{"formula": "pre-reactive complex of the abstraction Ga(C2H5)3 + NH2 → Ga(C2H4)(C2H5)2 + NH3 in the gas phase", "case": "multiplicity = 2", "xc": "PBE0-D3(BJ)//ωB97X-D3(BJ)", "remark": "not checked against measurements", "relative enthalpy ΔH at 298 K (isolated reactants taken as zero) [kJ mol⁻¹]": -122.0}
{"formula": "the reactant complex of the gas-phase protolysis Al(CH3CH(CH3)O)(CH3)2 + CH3SH → Al(CH3CH(CH3)O)(CH3S)(CH3) + CH4", "case": "singlet", "xc": "PBE0-D3(BJ)//ωB97X-D3(BJ)", "remark": "not checked against measurements", "relative enthalpy ΔH at 298 K (isolated reactants taken as zero) [kJ mol⁻¹]": -59.3}
{"formula": "post-reaction complex of the ligand exchange Zr(CH3)Cl3 + Al(CH3)3 → Zr(CH3)2Cl2 + Al(CH3)2Cl in the gas phase", "case": "singlet state", "xc": "ωB97M-V//ωB97X-D3(BJ)", "remark": "not checked against measurements", "relative enthalpy ΔH at 298 K (isolated reactants taken as zero) [kJ mol⁻¹]": -62.6}
{"formula": "the product complex of the gas-phase ligand exchange IrH2F4 + AlH3 → IrH3F3 + AlH2F", "case": "doublet", "xc": "r2SCAN-D4//ωB97X-D3(BJ)", "remark": "not checked against measurements; a species has a lower, rearranged form; strong spin-orbit coupling is left out", "relative enthalpy ΔH at 298 K (isolated reactants taken as zero) [kJ mol⁻¹]": -487.1}